Computed values

BaSrSi4 (barium strontium silicide) (space group I-4m2, tetragonal), -1.5% biaxial strain in the (001) plane
functional: DFT (PBEsol)
lattice constant a: 4.430 Å
lattice constant c: 14.00 Å
density: 4.079 g/cm³
mean distance to the nearest neighbour: 2.632 Å
shortest distance from Si to its first shell of neighbours: 2.309 Å
longest distance from Si to its first shell of neighbours: 2.499 Å

Ga2AlSb3 (space group P3m1)
functional: DFT (PBE)
lattice constant a: 4.400 Å
lattice constant c: 21.52 Å
density: 4.896 g/cm³
mean distance to the nearest neighbour: 2.690 Å

Ti4Si3Ge (space group P2/m, monoclinic), at 10 GPa
functional: DFT (PBEsol)
lattice constant a: 4.076 Å
lattice constant b: 3.564 Å
lattice constant c: 7.472 Å
density: 5.330 g/cm³
mean distance to the nearest neighbour: 2.571 Å

FeSe (iron selenide) (space group P4/nmm, tetragonal)
functional: rev-vdW-DF2
remark: doubtful
lattice constant a: 3.643 Å
lattice constant c: 5.472 Å
density: 6.166 g/cm³
mean distance to the nearest neighbour: 2.300 Å
lab value: a = 3.773, c = 5.529 Å (PbO type (B10), low-temperature form), density = 6.7 g/cm³ (300 K)